First-principles data

Crystal & Symmetry & Case & Functional & Remark & Result \\
\hline
InGaZnO$_{4}$ (indium gallium zinc oxide) & P2/m, no. 10 & W–Li defect pair (WIn–LiZn), no cation disorder, lowest-energy defect geometry at each charge & DD-r²SCAN & the supercell may bias an open shell's anisotropy; not checked against measurements & ∂E^f/∂ε$_{biax}$, (001) plane, tensile ε > 0, q = +1, E$_{F}$ = VBM 123 meV/%; dE_f/dε (uniaxial stress ∥ [100], tensile ε > 0, q = +1, E$_{F}$ = E$_{VBM}$) 20 meV/% \\
reactant complex of the gas-phase reaction Ru(C2H5)Cp(CO)2 + C6H5OH → Ru(OC6H5)(C2H5)(CO)2 + CpH & - & singlet; second reactant: a molecular model of a phenolic hydroxyl; surface modeled: an oxidised carbon mask, or a resist & ωB97X-D3(BJ) & - & entropy relative to the separated reactants at 298 K and 1 bar -178.3 J/(mol K); net charge of the first reactant fragment from Hirshfeld population analysis -0.02 e \\
gas-phase dissociation Ir(Me-amd)(C2H4)2⁺ → Ir(C2H4)2 + Me-amd⁺ (rearranged) & - & Me-amd: N,N'-dimethylacetamidinato & ωB97M-V//ωB97X-D3(BJ) & not checked against measurements & fragmentation energy at 0 K 5.02 eV \\
SrTiO$_{3}$ crystallized in a perovskite lattice & - & (111) film at +3% biaxial strain, space group Cc, pseudocubic axes a ≤ b ≤ c & PBEsol & the same calculation in PBEsol on the r2SCAN+rVV10 structure missed its lab check & electronic dielectric constant along a 5.63; clamped-ion permittivity along the b axis 5.76; ε^∞_cc 5.78 \\
I atom transfer from adsorbed AlHI to the Al-terminated Al$_{3}$Ti(110) surface, leaving AlH* & - & - & RPBE//rev-vdW-DF2 & this method puts whole depositions too far uphill & reaction energy with each species adsorbed separately 0.21 eV \\
the gas-phase ion-pair formation e⁻ + BBr2(SH) → BBr2⁺ + SH⁻ + e⁻ & - & - & ωB97M-V//ωB97X-D3(BJ) & not checked against measurements & 0 K thermochemical threshold energy 9.27 eV \\
polar orthorhombic (Pca21) Hf0.5Zr0.5O2 with Y on 3.12% of the cation sites, Ga on 3.12% of the cation sites and compensating vacancies on 1.56% of the O sites & - & stress-free, one quasi-random Hf15Zr15YGaO63 cell, uniform polarization reversal with the polar and spacer layers swapping roles & r²SCAN+rVV10 & the band's highest image may be no saddle; another path to the same state is lower & transition-state volume per cation 36.08 Å3; computed bandgap energy (at the transition state) 3.93 eV \\
the gas-phase dissociative ionization e⁻ + GaCl2(NMe2) → GaCl2⁺ + NMe2 + 2 e⁻ & - & - & CCSD(T)//ωB97X-D3(BJ) & not checked against measurements & 0 K thermochemical threshold energy 11.45 eV \\
single Cu adatom on Ru(0001) with Ga in a quarter of its top layer & - & - & PBEsol & the same calculation in r2SCAN+rVV10 missed its lab check on metal adatoms; the added element's arrangement is assumed & E$_{ads}$ (vs. isolated atom, negative = bound) -3.449 eV \\
monoclinic HfO$_{2}$ & P2$_{1}$/c, no. 14 & B-on-Hf substitution (BHf), charge 0, spin 1/2, about C1 symmetry, nucleus: Hf with 7 O at 2.03 to 2.25 Å, 4.22 Å from the atom with the most spin & HSE06 & - & integrated spin magnetization in the atom's Voronoi volume 0.009 electrons; N$_{s}$↑ − N$_{s}$↓ in the atom's PAW sphere 0.001 electrons; PAW-sphere p spin population of the atom 0.003 electrons; d-projected spin magnetization within the atom's PAW sphere 0.005 electrons \\
alpha-Al$_{2}$O$_{3}$ & R$\bar{3}$c, no. 167 & Hg-on-Al substitution (HgAl), charge-state-specific ground-state geometry & r2SCAN & the supercell may bias an open shell's anisotropy; not checked against measurements & minimum principal component of the elastic dipole tensor for q = 0 (positive = expansive) 17.0 eV; intermediate principal elastic dipole component, charge 0 (sign convention: positive = expansive) 20.4 eV; largest principal value of the elastic dipole tensor in charge state 0 (positive for lattice expansion) 25.4 eV \\
Al-Mo co-doped m-ZrO$_{2}$ (P21/c), 12.5 cat% Al and 6.25 cat% Mo & - & fully relaxed, single Zr$_{26}$Al$_{4}$Mo$_{2}$O$_{64}$ SQS & LDA & not checked against measurements & min(a$_{pc}$, b$_{pc}$, c$_{pc}$) 5.037 Å; middle pseudocubic lattice parameter 5.085 Å; pseudocubic long-axis length 5.257 Å \\
a-InZnO (In:Zn = 1:2) & - & Zn atom (bonded to 3 O and 1 H; to 4 O without the defect; 1.76 Å from the defect) at an O vacancy holding one H (charge +1; as H on metal; the missing O was bonded to 1 In and 3 Zn; nearest metals Zn at 1.6 Å, Zn at 2.3 Å, In at 2.3 Å, Zn at 2.9 Å and Zn at 3.6 Å) & HSE06 on r²SCAN geometries & such values missed their lab check; a learned potential made the glass; includes a lasting rearrangement of the glass & ⁶⁷Zn NQCC (C_Q) 13.2 MHz \\
gas-phase dissociative ionization e⁻ + Zn(CH2Ph)Cl → ZnCl⁺ + CH2Ph + 2 e⁻ & - & - & B2GP-PLYP-D3(BJ)//ωB97X-D3(BJ) & not checked against measurements; spin-contaminated & 0 K thermochemical threshold energy 11.68 eV \\
a-GaZnO (Ga:Zn = 5:1) & - & Ga atom (bonded to 4 O; 3.57 Å from the defect) at interstitial H (charge +1; as a hydroxyl; nearest metals Ga at 2.3 Å, Ga at 2.4 Å, Zn at 2.4 Å, Ga at 2.7 Å and Ga at 2.8 Å) & r2SCAN & not checked against measurements; a learned potential made the glass; without the cell's charged background, about 0.2 eV higher per unit of positive charge; with the core hole its sign may differ & Ga 1s binding energy shift without final-state effects, relative to the Ga average in the defect-free film -0.14 eV; initial-state Ga 1s core-level shift (CLS) from the same atom's binding energy in the pristine structure -0.32 eV \\
amorphous InGaZnO_x (In/Ga/Zn molar ratio 5/1/6) & - & Zn atom (bonded to 4 O; to 5 O without the defect; 2.10 Å from the defect) at an O vacancy (charge 0; the missing O was bonded to 2 In and 2 Zn; nearest metals Zn at 2.1 Å, In at 2.3 Å, Zn at 2.3 Å, In at 2.5 Å and Zn at 2.9 Å) & r2SCAN & such values missed their lab check; a learned potential made the glass; it may ionize in a larger cell & ⁶⁷Zn NQCC (C_Q) 23.8 MHz; electric field gradient asymmetry parameter 0.64 \\